First-principles data

excess Zn atom in BPSG with B:P:Si = 3:2:14, in the 0 charge state, mean over the most stable site of each cell by r2SCAN+rVV10 on r2SCAN geometries (remark: not checked against measurements; the glass is a bond-switching model) -> solution energy relative to bulk Zn 1.02 eV, E$_{sol}$ vs. isolated Zn atom -0.67 eV
low-density amorphous structure of InGaZnO$_{4}$ at 5.53 grams per cubic centimetre, O atom (bonded to 2 In, 1 Ga and 1 Zn; 3.95 Å from the defect) at an O vacancy with one H 2.5 Å away (charge -1; as H on metal; the missing O was bonded to 4 In; the metals nearest to the vacant site are In at 1.9 Å, In at 2.0 Å, In at 2.5 Å, In at 2.7 Å and Ga at 3.6 Å) by LAK on r2SCAN geometries (remark: such values missed their lab check; a learned potential made the glass; metals trap two of the electrons, and in HSE06 such forms are almost never as stable as charge +1; includes a lasting rearrangement of the glass; the sign means little, as η is near 1) -> nuclear quadrupole coupling constant C_Q of ¹⁷O -2.19 MHz
gas-phase N$_{2}$H$_{4}$ activation by CuI through oxidative addition to yield Cu(NH$_{2}$)$_{2}$I by PW6B95-D3(BJ)//ωB97X-D3(BJ) (remark: the same calculation in ωB97M-V missed its lab check on transition metals' reaction enthalpies; spin-contaminated; the path may end in a higher isomer of the product) -> ΔH$_{rxn}$ at 298 K -27.7 kJ/mol
[Co(C$_{3}$H$_{4}$N$_{2}$)$_{2}$(H$_{2}$O)$_{4}$]³⁺(aq), octahedral, singlet, ligand bound by 2 ring N, protonated at ring N ×2; ligand, in any protonation state: imidazole by B3LYP-D4/C-PCM with no outer waters -> length of the O–H bond to the most positive H atom 0.975 Å, vibrational ZPE 669.5 kJ/mol, coordination number of Co 6
near-interface O vacancy plus N at the 4H-SiC(0001)/Al$_{2}$O$_{3}$ interface, in a-Al$_{2}$O$_{3}$ 0.8 Å from interface 1, the Si-face 4H-SiC(0001)/a-Al$_{2}$O$_{3}$ interface by HSE (remark: one site in one model; a lower structure may be missing; not checked against measurements) -> E$_{b}$(N) (free-atom reference, E$_{F}$ = E$_{V}$ of 4H-SiC, positive if bound) 3.44 eV
initially bare CoSi2(111), ending in a Si-Co-Si trilayer, after adsorbing 12.8 N per nm², 1.10 nm² cell by r2SCAN+rVV10 (remark: a rebuilt layer, which a real surface needn't reach) -> pre-modification mean Bader charge, lifted surface Si bonded to 2 added N 0.57 e, mean net Bader charge after modification, lifted surface Si atoms bonded to 2 added N atoms 2.14 e, ⟨d(Si–Co)⟩ before modification (unbroken back bonds, lifted surface Si bound to 2 added N) 2.308 Å, d$_{avg}$ of uncleaved silicon–cobalt back bonds once the surface is modified (lifted surface Si carrying 2 added N) 2.106 Å
monoclinic ZrO2 (space group P21/c), Nb on Zr's site next to Si on Zr's site, charge -1, spin 1, about C1 symmetry, nucleus: Nb with 7 O at 2.15 to 2.30 Å, part of the defect and with the most spin by HSE -> spin density integrated over the atom's Voronoi cell 1.500 electrons, spin-up minus spin-down s occupation in the atom's PAW sphere 0.009 electrons, p-orbital spin population in the atom's PAW sphere 0.012 electrons, N$_{d}$↑ − N$_{d}$↓ in the atom's PAW sphere 1.424 electrons
rearranged form of amorphous HfO2 with F, then modified (added HF: 5.0 per nm²), recoil ejection of H from the surface, outward normal impulse on the hydrogen atom, bound to 1 surface fluorine atom and recessed 2.36 Å from the highest atom, recoil energy 6.498 eV, one trajectory in a 1.19 nm² cell at 0 K by r2SCAN molecular dynamics (remark: a learned potential made the glass) -> site-projected magnetic moment of the H (atomic spheres) at 1.56 fs 0.00 μ_B, site-projected magnetic moment of the H (atomic spheres) at 3.36 fs 0.00 μ_B, site-projected magnetic moment of the H (atomic spheres) at 5.95 fs 0.17 μ_B, site-projected magnetic moment of the H (atomic spheres) at 10.57 fs 0.31 μ_B, site-projected magnetic moment of the H (atomic spheres) at 17.32 fs 0.36 μ_B, site-projected magnetic moment of the H (atomic spheres) at 26.3 fs 0.37 μ_B
Al(hfac)Cl adsorbed on Al/Cu-terminated θ-CuAl2(101), hfac: hexafluoroacetylacetonate by rev-vdW-DF2 -> d(Al_ads–Cu_surf), shortest 2.37 Å, shortest Al-Al bond length at the adsorbate/surface interface 2.92 Å, d(O_ads–Al_surf), shortest 1.97 Å, d(C_ads–Al_surf), shortest 2.14 Å, intramolecular Al–Cl bond length of the adsorbed species 2.11 Å, maximum Al-O bond length within the adsorbate 1.86 Å
GaSb (F-43m) at 6.25% Si occupancy of the Sb site (1.1×10²¹ Si atoms per cm³), neutral dopants in a periodic supercell, lattice constants fixed at the undoped r2SCAN+rVV10 values, without SOC by r²SCAN (remark: not checked against measurements) -> number of valence-band holes per acceptor 1
AlH3(N(CH3)3) adsorbed on Al/Ir-terminated IrAl(110) precovered with 6.8 Cl per nm², slab cell with a surface area of 1.02 nm² by rev-vdW-DF2 (remark: it may split as it lands) -> maximum Al-H bond length within the adsorbate 1.94 Å
reactant complex of the gas-phase abstraction Ir(Me-amd)(CO)2 + NH2 → Ir(CH3NC(CH3)NCH2)(CO)2 + NH3, doublet; Me-amd: N,N'-dimethylacetamidinate by r2SCAN-D4//ωB97X-D3(BJ) (remark: not checked against measurements) -> ΔH(298 K) relative to separated reactants -52.0 kJ/mol
gaseous InH3(py), name: trihydrido(pyridine)indium by G0W0@ωB97X-D3(BJ)//ωB97X-D3(BJ) (remark: not checked against measurements) -> binding energy of occupied level 8 counted down from the HOMO, degenerate levels counted once 15.4 eV, binding energy of occupied level 9 counted down from the HOMO, degenerate levels counted once 15.8 eV, binding energy of occupied level 10 counted down from the HOMO, degenerate levels counted once 17.0 eV, binding energy of occupied level 11 counted down from the HOMO, degenerate levels counted once 17.1 eV, binding energy of occupied level 12 counted down from the HOMO, degenerate levels counted once 18.7 eV, binding energy of occupied level 13 counted down from the HOMO, degenerate levels counted once 21.4 eV
gaseous Mo(NtBu)(NH2), name: amido(tert-butylimido)molybdenum by binary-encounter-Bethe (BEB) theory on G0W0 levels//ωB97X-D3(BJ) (remark: not checked against measurements) -> peak electron-impact TICS 23.5 Å², electron energy at which the ionization cross section peaks 70 eV
4H-SiC (space group P63mc), Mg on Si's site next to interstitial O, 4H polytype, charge +1, spin 1/2, on the quasi-cubic site of Si, about C1 symmetry, nucleus: Si with 4 C at 1.86 to 1.88 Å, 1.86 Å from the atom with the most spin, the lower in isotropic coupling's size of 2 such by PBEsol on HSE06 geometries (remark: the isotropic part lacks core polarization) -> ²⁹Si isotropic hf coupling (A$_{xx}$ + A$_{yy}$ + A$_{zz}$)/3 16.2 MHz, b(²⁹Si) (A∥ = a + 2b) 0.28 MHz
amorphous In-Zn oxide (In:Zn = 2:1), In atom (neighbours O at 2.01, 2.06 and 2.08 Å; nearest metal In at 2.99 Å; 2.94 Å from the defect) with the most spin in its sphere at an O vacancy holding one H (charge 0; as H on metal; the missing O was bonded to 3 In; nearest metals In at 2.1 Å, In at 2.2 Å, In at 2.8 Å, In at 2.9 Å and In at 3.5 Å) by r²SCAN (remark: a learned potential made the glass; the structure isn't a minimum in HSE06; this form is never the stable one in HSE06) -> s-like net spin within the atom's PAW radius 0.059 electrons, p-orbital spin population in the atom's PAW sphere 0.069 electrons, atomic d spin population ρ$_{d}$ within the PAW radius 0.010 electrons
HfSiO$_{4}$ (space group I4$_{1}$/amd, no. 141), (Ti$_{\mathrm{Hf}}$–Vac$_{\mathrm{O}}$) defect complex, lowest-energy configuration for each charge state by DD-r2SCAN (remark: not checked against measurements) -> lowest principal value of the force dipole tensor at defect charge q = 0 (positive when it dilates the crystal) -18.7 eV, intermediate eigenvalue of the elastic dipole tensor in charge state 0 (positive for lattice expansion) -14.0 eV, P$_{1}$ in the 0 charge state (elastic dipole principal values ordered P$_{1}$ ≥ P$_{2}$ ≥ P$_{3}$, positive for dilatation of the crystal) -13.5 eV
β-Si$_{3}$N$_{4}$(0001) with F and NH coverages of 6.0 and 6.0 nm⁻², respectively, reaction Si* + F* + HBr(g) → SiBr* + HF(g) at a top Si atom (originally bonded to 3 N and 1 F), 1.50 nm² slab cell by rev-vdW-DF2//r2SCAN+rVV10 (remark: not checked against measurements) -> reaction energy of the ligand uptake step 0.66 eV
cubic Y$_{2}$O$_{3}$ (space group Ia$\bar{3}$, no. 206), (Al$_{\mathrm{Y}}$–N$_{\mathrm{O}}$) defect complex, lowest-energy configuration for each charge state by DD-r2SCAN (remark: not checked against measurements) -> charge-state -1 relaxation volume, Fermi level pinned to the valence band edge -9.9 Å³, charge-state -1 relaxation volume, Fermi level pinned to the conduction band edge -14.6 Å³, minimum dE_f/dε over defect orientations for biaxial tensile strain in the (001) plane, q = -1, E$_{F}$ at the VBM 61 meV/%, (dE_f/dε_∥)_max over orientations, (001) biaxial strain, tension positive, q = -1, E$_{F}$ = E$_{VBM}$ 115 meV/%, minimum ∂E$_{form}$/∂ε over orientations, uniaxial tension along [110] with lateral relaxation, charge state -1, Fermi level at E$_{v}$ 4 meV/%, upper limit over orientations of the formation energy vs. tensile strain slope, uniaxial stress along [110], charge -1, Fermi energy at the valence band edge 51 meV/%
amorphous indium-gallium oxide (1:5 In:Ga), Ga atom (neighbours O at 1.85, 1.92, 1.92 and 2.04 Å; H at 1.71 Å; nearest metal Ga at 2.91 Å; 1.71 Å from the defect) at interstitial H (charge -1; as H on metal; nearest metals Ga at 1.7 Å, In at 1.8 Å, Ga at 2.3 Å, In at 2.8 Å and Ga at 3.6 Å) by r²SCAN (remark: not checked against measurements; a learned potential made the glass; usually not the lowest form at this charge; without the cell's charged background, about 0.2 eV higher per unit of positive charge; with the core hole its sign may differ) -> Ga 1s binding energy shift without final-state effects, relative to the Ga average in the defect-free film 0.47 eV, ΔE$_{B}$(Ga 1s, initial state) with respect to the same site in the defect-free cell 0.00 eV
amorphous gallium-zinc oxide (1:1 Ga:Zn), O atom (neighbours Ga at 1.88 Å (which has 5 O), Zn at 1.91 Å (4 O), Zn at 1.98 Å (5 O), Zn at 2.34 Å (5 O)), pristine structure from quench run 4 by HSE06 ΔSCF on r2SCAN geometries (remark: not checked against measurements; a learned potential made the glass) -> O 1s BE shift vs. mean O BE of the defect-free film -0.33 eV
antipolar orthorhombic (Pbca) Hf0.5Zr0.5O2 with Y on 3.12% of the cation sites and F on 1.56% of the anion sites, stress-free, one quasi-random Zr16Hf15YO63F cell by r2SCAN+rVV10 -> average AIM (Bader) charge of Y 2.26 e, average AIM (Bader) charge of Hf 2.73 e, average AIM (Bader) charge of Zr 2.69 e, average AIM (Bader) charge of O -1.36 e, average AIM (Bader) charge of F -0.82 e
clean Al(111) single-crystal surface, ordered monolayer of the phosphonic acid C12H11O3P (R-PO(OH)2 → RPO3H* + ½ H2, R = biphenyl-4-yl) by r2SCAN+rVV10 on rev-vdW-DF2 geometries (remark: this kind of calculation missed its lab check; at one density or more, a proton has passed between the heads, so the equation gives their average form) -> optimal packing density among 3.63, 4.15 and 4.84 (lowest energy per molecule) 3.63 molecules/nm²
H$_{2}$(ads) + O(ads) → OH(ads) + H(ads) on Si-terminated Mo$_{5}$Si$_{3}$(110) by rev-vdW-DF2 (remark: this method missed its lab check; DFT didn't follow the whole path) -> E$_{a}$ relative to separately adsorbed reactants 0.90 eV